DFT results

Crystal, Space group, System, Theory, Remark, Result
diamond cubic Si, Fd-3m, "interstitial Ir, charge 0, spin 1/2, about Cs symmetry, nucleus: Si with 4 Si at 2.33 to 2.37 Å, 2.33 Å from the atom with the most spin", DD-PBE0 on HSE06 geometries, -, Voronoi spin population of the atom 0.012 electrons
gas-phase reaction Y(NHMe)3 → YH(NHMe)2 + HN=CH2, -, -, transition-state theory on PBE0-D3(BJ), not checked against measurements; the saddle lies below the separated products, log10 of the HPL rate constant k∞ in s⁻¹ at 200 °C -5.7; log10 of the HPL rate constant k∞ in s⁻¹ at 300 °C -1.5; log10 of the HPL rate constant k∞ in s⁻¹ at 400 °C 1.4
amorphous HfO2 with 6.7 OH per nm², -, "reaction O-H* + MoO2Br2 → O-MoOBr2(OH)*, 1.19 nm² cell, gas at 10 Pa", transition-state theory on HSE06-D3(BJ)//r²SCAN+rVV10, r2SCAN+rVV10 missed its lab check on sticking probabilities; one patch of a glass that a learned potential made, "common logarithm of the forward reaction rate coefficient (per second, from the adsorbed state) at 250 °C 10.7"
amorphous SiO₂ surface with OH at an areal density of 4.1 nm⁻², -, "Al atom (bonded to 4 O of the surface) of the adsorbed product of the step O-H* + (O)2AlCl* → (O)3Al* + HCl (earlier: AlCl3 monomer binds at O-H and loses Cl as HCl, then the grafted group loses Cl as HCl to another O-H), coverage 0.69 per nm²", HSE06 ΔSCF on r²SCAN+rVV10 geometries, "not checked against measurements; one small patch, and a learned potential made the glass; the surface is metastable, as it has a lower form; the product may have lower forms", Al 2p3/2 binding energy shift relative to Al bonded to 3 Cl in gas-phase AlCl₃ -1.45 eV
gas-phase dissociation SiH3(OEt) → SiH3 + OEt, -, -, r²SCAN-D4//ωB97X-D3(BJ), not checked against measurements; a structure keeps a stray imaginary mode, bond dissociation energy (BDE) at 0 K 4.33 eV
a-InGaZnO₄ (cooling rate 270 K/ps), -, "O atom (bonded to 1 In, 1 Ga and 1 Zn; 2.71 Å from the defect) at an O vacancy holding one H (charge +1; as H on metal; the missing O was bonded to 2 In and 1 Ga; nearest metals Ga at 1.9 Å, In at 2.1 Å, In at 2.5 Å, Ga at 3.5 Å and In at 3.5 Å)", LAK on r²SCAN geometries, such values missed their lab check; a learned potential made the glass, ¹⁷O QCC (C_Q) 5.18 MHz
tBuNH2 adsorbed on a free monolayer of MoS2, -, "coverage 0.72 per nm², intact", rev-vdW-DF2//r²SCAN+rVV10, not checked against measurements, "E_slab+ads − E_slab − E_ads,free -0.37 eV"
"bare, unpassivated (001) surface of the C54 polymorph of TiSi₂", -, "surface Si atom (bonded to 3 Si and 4 Ti, and to O of the adsorbate; level with the adsorbate-free surface's top heavy atom) beside intact adsorbed EtCOOH, coverage 0.64 per nm²", RPBE ΔSCF on r²SCAN+rVV10 geometries, "its lab check passed, but had no case like this; the thin slab distorts; the surface is metastable, as it has a lower form; a bond of the surface opens", silicon 2p3/2 electron binding energy below the Fermi level after calibration against a single experimental peak 99.86 eV; ΔBE(Si 2p3/2) vs. the substrate peak 0.78 eV
perovskite SrTiO₃/BaZrO₃ (001) superlattice, -, "3 and 1 cation planes in turn, stress-free, space group Pc, pseudocubic axes a ≤ b, single domain at 0 K and fixed strain", r²SCAN+rVV10 with PBEsol's Born charges and ε∞, "this method missed its lab check; the cell is polar, so this may be a frozen ferroelectric's response; omits the quantum motion that keeps real SrTiO3 non-polar", "k value normal to the layers between fields of ±1 MV/cm 80.3; polarization induced by 1 MV/cm (normal to the layers, in the stiffer sense) 6.48 μC/cm²; energy density stored at 1 MV/cm (normal to the layers, in the stiffer sense) 3.12 J/cm³; polarization induced by 1 MV/cm (normal to the layers, in the softer sense) 7.57 μC/cm²; energy density stored at 1 MV/cm (normal to the layers, in the softer sense) 3.81 J/cm³"
"thermal ALD of Ru on Ru(0001) from Ru(CH2CHCH2)2(cod), then O3, then H2", -, "doses: 10 Pa for 2 s then 100 Pa for 10 s then 100 Pa for 10 s, with 5 s purges, cod: 1,5-cyclooctadiene", a mean-field microkinetic model on rev-vdW-DF2 (worse than guessing on published processes), "this model missed its lab check; the model has no sink for the precursor's carbon, so any that stays limits growth; no growth of Ru, with solid RuO2 favoured; that may be false, as this functional puts deposition too far uphill", "net GPC (Ru, 100 °C) 0.00 atoms/nm²"
Ge(100)-2×1 saturated with one OH and one H per dimer (OH groups aligned on one side of the row), -, "gain peak (mostly the O-H stretch of hydrogen-bonded OH bonded to Ge) in the infrared difference spectrum (after less before, reacting groups only, field normal to the surface, 20 cm-1 line width) of the step O-H* + Hf(NMe2)4 → O-Hf(NMe2)3* + HNMe2, 1.3 nm² cell", r²SCAN+rVV10, the product may have lower forms, harmonic frequency ω 3128 cm⁻¹
reaction WCl₅* + Si* → WCl₄* + SiCl* on Si-terminated tetragonal WSi₂(112), -, -, RPBE//rev-vdW-DF2, "a lower path, on which other bonds change too, may exist; a reactant or product has no intact minimum", activation barrier from reactants adsorbed at infinite separation 1.00 eV
Cl substituting for one Ru atom at a depth of 4.3 Å in Al-terminated RuAl(100), -, -, BEEF-vdW on rescaled rev-vdW-DF2 geometries, the same calculation in rev-vdW-DF2 missed its lab check on pure metals, formation energy of substitutional Cl on the Ru site relative to HCl(g) − 1/2 H₂(g) and Ru(s) 3.64 eV
Mo(321) with adsorbed cyclo-CH(CH₂CH₃)CH₂CH₂CH₂CH₂CH₂, -, -, RPBE//rev-vdW-DF2, the same calculation in rev-vdW-DF2 missed its lab check, chemisorption or physisorption energy (negative if bound) 0.33 eV; reaction energy of formation from gaseous CH₄ and gaseous H₂ 6.64 eV
amorphous Ga₂O₃ (a-Ga₂O₃), -, "O atom (bonded to 3 Ga; 3.59 Å from the defect) at an O vacancy (charge +2; the missing O was bonded to 3 Ga; nearest metals Ga at 1.8 Å, Ga at 2.2 Å, Ga at 2.4 Å, Ga at 2.4 Å and Ga at 3.2 Å)", HSE06 on r²SCAN geometries, such values missed their lab check; a learned potential made the glass; includes a lasting rearrangement of the glass, ¹⁷O QCC (C_Q) 6.27 MHz
a-Si₃N₄ with 4.3 NH₂/nm² and 4.3 NH/nm², -, "reaction N-H* + Ru(EtCp)2 → N-Ru(EtCp)* + EtCpH (Ru(EtCp)2 = bis(ethylcyclopentadienyl)ruthenium) at a full inhibitor layer of methanesulfonic acid (bound by MeSO3H + NH2* → CH3SO3* + NH3; 3.4 per nm²), less one molecule per cell,, 1.16 nm² cell, gas at 10 Pa", transition-state theory on HSE06-D3(BJ)//r²SCAN+rVV10, not checked against measurements; its edge-sharing tetrahedra may be unusually reactive; one patch of a glass that a learned potential made; the separated products may be too high; the slab has a lower form; with estimated vibrations, EA (Arrhenius) for volatile product desorption at 250 °C 0.95 eV; log10[k_des(product) (s⁻¹)] at 250 °C 9.2
"clean Si(001)-2×1, strained by −1.5% in its plane", -, "reaction Te (adatom) + Si (top layer) → Te (top layer) + Si (adatom) (an adatom's exchange into the top layer), 2.29 nm² cell", RPBE//r²SCAN+rVV10, not checked against measurements, reaction energy (ΔE_rxn) 0.74 eV
bare (111) face of copper, -, "reaction Hf(NO3)4 → HfN4O12* (with its ring open) at a full inhibitor layer of aniline (bound by aniline → C6H6N* + ½ H2; 5.4 per nm²), 1.48 nm² cell", rev-vdW-DF2//r²SCAN+rVV10, "not checked against measurements; a surface atom is drawn up, over an unknown barrier; an unconfirmed saddle; its electronic state is in doubt", TS energy relative to separated reactants 0.98 eV; activation energy from the adsorbed state 1.44 eV
CH₂CH₂I* → C₂H₄* + I* on Ni(111), -, -, harmonic transition-state theory on optB88-vdW//rev-vdW-DF2, the same calculation in rev-vdW-DF2 missed its lab check on barriers; the saddle is mainly another motion than the bond's breaking, "log10(kf/s⁻¹) at 200 °C 11.4; log10(kf/s⁻¹) at 300 °C 11.6; log10(kf/s⁻¹) at 400 °C 11.7; log10 of the reverse rate coefficient in s⁻¹ per surface site at 300 °C, for unit coverages of the reacting species -7.5"
Sr3Ag2, R-3, r2SCAN structure, GGA-PBEsol, -, mean Fermi velocity vF 3.65 ×10⁵ m/s
N on O's site in amorphous In-Ga-Zn oxide (In:Ga:Zn = 2:3:1), -, "at an O site originally bonded to Ga at 1.98 Å, In at 2.14 Å, In at 2.20 Å, In at 2.28 Å", HSE06 (relaxed in HSE06), "a learned potential made the glass; not checked against measurements, and a related check on crystals missed; one site in one model", charge-state transition level (+/0) under the CBM 0.25 eV; charge-state transition level (0/−) under the CBM 1.49 eV; charge-state transition level (+/−) referenced to the VBM 1.68 eV; charge-state transition level (+/0) referenced to the VBM 2.31 eV; charge-state transition level (0/−) referenced to the VBM 1.06 eV
single Rh adatom on bare wurtzite ZnO(10-10), -, -, HSE06//r²SCAN+rVV10, the same calculation in r2SCAN+rVV10 missed its lab check on barriers, "adatom migration barrier for hopping in the most favorable direction 0.130 eV; Ed (hopping, second easiest direction) 0.933 eV"
"H-terminated Si(001)-(2×1) apart from the reaction site, with one subsurface Sn atom directly below the reaction site", -, "reaction SiHCl3(g) → SiHCl2* + Cl* (dissociative adsorption) at the two atoms of one dimer (bare Si and bare Si), 2.36 nm² cell", r²SCAN+rVV10, -, "new Si-Si bond length in the product 2.33 Å; d_Cl-Si (new bond, final state) 2.08 Å"
bare (110) face of tungsten, -, "reaction Ta(NMe2)5 → Ta(NMe2)4* + NMe2* (Ta(NMe2)5 = pentakis(dimethylamido)tantalum) at a full inhibitor layer of aniline (bound by aniline → C6H6N* + ½ H2; 2.0 per nm²), less one molecule per cell,, 1.48 nm² cell", optB88-vdW//r²SCAN+rVV10, "not checked against measurements; a product has no bond to the surface, and might desorb", adsorbed-product state energy with respect to the isolated reactants -1.23 eV